Simulation summary

Ni-doped polar orthorhombic Hf₀.₅Zr₀.₅O₂ (Pca2₁) with Ni on 6.25% of cation sites and charge-compensating vacancies on 3.12% of O sites, stress-free, one quasi-random Hf15Zr15Ni2O62 cell / HSE06 (remark: not checked against measurements) / mean high-frequency relative permittivity 4.49
monoclinic (P21/c) HfO2 with Al on 12.5% of the cation sites and Ta on 12.5% of the cation sites, stress-free, one quasi-random Hf24Al4Ta4O64 cell / LDA (remark: not checked against measurements) / mean high-frequency relative permittivity 4.99
monoclinic (P21/c) ZrO2 with Y on 12.5% of the cation sites, Ge on 6.25% of the cation sites and compensating vacancies on 3.12% of the O sites, stress-free, one quasi-random Zr26Y4Ge2O62 cell / PBEsol (remark: not checked against measurements) / mean high-frequency relative permittivity 5.04
ZrO₂, tetragonal, S.G. P42/nmc, N on 3.12% of anion sites, compensating O vacancies on 1.56% of O sites, stress-free, Zr32O61N2 cell / PBEsol (remark: not checked against measurements) / mean high-frequency relative permittivity 5.71
La,Ce-codoped polar orthorhombic (Pca2_1) HfO₂ with La on 6.25% and Ce on 3.12% of the cation sites and compensating vacancies on 1.56% of the O sites, stress-free, one quasi-random Hf29La2CeO63 cell / LDA (remark: not checked against measurements) / mean high-frequency relative permittivity 5.23
polar orthorhombic (Pca21) ZrO2 with Al on 6.25% of the cation sites, Sc on 6.25% of the cation sites and compensating vacancies on 3.12% of the O sites, stress-free, one quasi-random Zr28Al2Sc2O62 cell / r²SCAN+rVV10 (remark: not checked against measurements; a more distorted form of the stress-free polar phase is lower) / mean high-frequency relative permittivity 4.86
monoclinic (P21/c) Hf₀.₅Zr₀.₅O₂ where Gd and Ce occupy 6.25% and 3.12% of the cation sites and compensating vacancies occupy 1.56% of the O sites, stress-free, one quasi-random Zr15Hf14Gd2CeO63 cell / r²SCAN+rVV10 (remark: not checked against measurements) / mean high-frequency relative permittivity 4.73
monoclinic (P21/c) HfO2 with Y on 6.25% of the cation sites and F on 3.12% of the anion sites, stress-free, one quasi-random Hf30Y2O62F2 cell / PBEsol (remark: not checked against measurements) / mean high-frequency relative permittivity 4.84
tetragonal (P42/nmc) HfO2 with Al on 6.25% of the cation sites and compensating vacancies on 1.56% of the O sites, clamped to the polar phase's (111) plane at +2% biaxial strain, in its own lowest orientation, one quasi-random Hf30Al2O63 cell / r2SCAN (remark: not checked against measurements; the tetragonal cell is distorted, and is tetragonal only on average) / mean high-frequency relative permittivity 4.57
monoclinic (P21/c) ZrO2 with La on 12.5% of the cation sites and compensating vacancies on 3.12% of the O sites, with the dopants filling adjacent cation planes in turn, normal to the polar phase's c axis, stress-free, Zr28La4O62 cell / r²SCAN+rVV10 (remark: not checked against measurements) / mean high-frequency relative permittivity 4.81
monoclinic ZrO₂, space group P21/c, doped with zinc (3.12% of cation sites) and containing 1.56% compensating oxygen vacancies, stress-free, one quasi-random Zr31ZnO63 cell / PBEsol (remark: not checked against measurements) / mean high-frequency relative permittivity 5.25
monoclinic (P21/c) Hf0.5Zr0.5O2 with Te on 12.5% of the cation sites, stress-free, one quasi-random Hf14Zr14Te4O64 cell / HSE06 (remark: not checked against measurements) / mean high-frequency relative permittivity 4.59
tetragonal (P42/nmc) Hf0.5Zr0.5O2 with Gd on 12.5% of the cation sites and compensating vacancies on 3.12% of the O sites, clamped to the polar phase's (001) plane at +2% biaxial strain, in its own lowest orientation, one quasi-random Hf14Zr14Gd4O62 cell / LDA (remark: not checked against measurements; the tetragonal cell is distorted, and is tetragonal only on average) / mean high-frequency relative permittivity 5.18
monoclinic Hf₀.₅Zr₀.₅O₂, space group P21/c, doped with samarium (6.25% of cation sites) and containing 1.56% compensating oxygen vacancies, stress-free, one quasi-random Hf15Zr15Sm2O63 cell / PBEsol (remark: not checked against measurements) / mean high-frequency relative permittivity 5.04
polar orthorhombic (Pca21) ZrO2 with Sr on 3.12% of the cation sites and compensating vacancies on 1.56% of the O sites, stress-free, one quasi-random Zr31SrO63 cell / PBEsol (remark: not checked against measurements) / mean high-frequency relative permittivity 5.44
monoclinic (P21/c) HfO2 with Gd on 6.25% of the cation sites, Sc on 6.25% of the cation sites and compensating vacancies on 3.12% of the O sites, stress-free, one quasi-random Hf28Gd2Sc2O62 cell / HSE06 (remark: not checked against measurements) / mean high-frequency relative permittivity 4.18
tetragonal (P42/nmc) ZrO2 with Mn on 3.12% of the cation sites and compensating vacancies on 1.56% of the O sites, stress-free, one quasi-random Zr31MnO63 cell / r2SCAN (remark: not checked against measurements) / mean high-frequency relative permittivity 5.05
P42/nmc tetragonal ZrO₂, Y on 6.25% of cation sites, compensating O vacancies on 1.56% of O sites, stress-free, one quasi-random Zr30Y2O63 cell / r2SCAN / mean high-frequency relative permittivity 5.01
tetragonal (P42/nmc) ZrO2 with Ce on 12.5% of the cation sites, stress-free, one quasi-random Zr28Ce4O64 cell / r2SCAN (remark: not checked against measurements) / mean high-frequency relative permittivity 5.33
P42/nmc tetragonal Hf₀.₅Zr₀.₅O₂, Er on 6.25% of cation sites, compensating O vacancies on 1.56% of O sites, clamped to the polar phase's (111) plane at 0% biaxial strain, in its own lowest orientation, one quasi-random Hf15Zr15Er2O63 cell / LDA (remark: not checked against measurements) / mean high-frequency relative permittivity 5.33
tetragonal (P42/nmc) Hf₀.₂₅Zr₀.₇₅O₂ doped with 6.25 at.% Ge (cation basis), stress-free, one quasi-random Zr23Hf7Ge2O64 cell / r²SCAN+rVV10 (remark: not checked against measurements; the cell is held, and may deform if free) / mean high-frequency relative permittivity 4.96
monoclinic ZrO₂, space group P21/c, doped with nickel (3.12% of cation sites) and containing 1.56% compensating oxygen vacancies, stress-free, one quasi-random Zr31NiO63 cell / r²SCAN+rVV10 (remark: not checked against measurements) / mean high-frequency relative permittivity 4.86
monoclinic ZrO₂, space group P21/c, doped with beryllium (6.25% of cation sites) and containing 3.12% compensating oxygen vacancies, stress-free, one quasi-random Zr30Be2O62 cell / r²SCAN+rVV10 (remark: not checked against measurements) / mean high-frequency relative permittivity 4.69
tetragonal (P42/nmc) Hf0.5Zr0.5O2 with Gd on 6.25% of the cation sites and compensating vacancies on 1.56% of the O sites, clamped to the polar phase's (001) plane at 0% biaxial strain, in its own lowest orientation, one quasi-random Hf15Zr15Gd2O63 cell / PBEsol (remark: not checked against measurements; the tetragonal cell is distorted, and is tetragonal only on average) / mean high-frequency relative permittivity 5.25